First-principles data

When LuYLa6O12 (space group R-3) is calculated with revPBE (remark: doubtful: it includes the strain energy of another functional's geometry), the formation energy is -3.34 eV per atom.
Experimentally, Ta2O5 (phase not stated) has a formation enthalpy of -2048 kJ/mol (298 K). When ditantalum pentoxide (Ta2O5) (space group Cmmm) is calculated with r2SCAN, the formation energy is -3.10 eV per atom.
When β-W-type InNb3 is calculated with PET-MAD-S 1.6 (machine-learned potential), the formation energy is -0.06 eV per atom.
When TaNbW2 (space group P2/m) is calculated with PET-MAD-S 1.6 (machine-learned potential), the formation energy is -0.05 eV per atom.
We ran PBEsol on CdPb3Se2Te2 (space group R3m) and found that its formation energy is -0.42 eV per atom.
We ran optB88-vdW on an isolated sheet of ordered SnS1.75Se0.25 (space group Pm) (1-layer-thick film) (remark: doubtful: it includes the strain energy of another functional's geometry) and found that its formation energy is -0.43 eV per atom.
We ran PBE on TlCsF3 (space group Fm-3m) (remark: doubtful: it includes the strain energy of another functional's geometry) and found that its formation energy is -2.20 eV per atom.
We ran r2SCAN on Ti2NaO4 (space group Fd-3m) (remark: doubtful: it includes the strain energy of another functional's geometry) and found that its formation energy is -3.04 eV per atom.
When GaInSeTe (space group P3m1) is calculated with LDA, the formation energy is -0.39 eV per atom.
We ran PBE on Pt2SiGe (space group Pmc21) (remark: doubtful: it includes the strain energy of another functional's geometry) and found that its formation energy is -0.52 eV per atom.
We ran r2SCAN on Al2Sc2InYN6 (space group C2) (remark: doubtful: it includes the strain energy of another functional's geometry) and found that its formation energy is -1.39 eV per atom.
When caesium aluminate (CsAlO2) (space group Fd-3m) is calculated with MACE-MPA-0 (machine-learned potential), the formation energy is -2.65 eV per atom.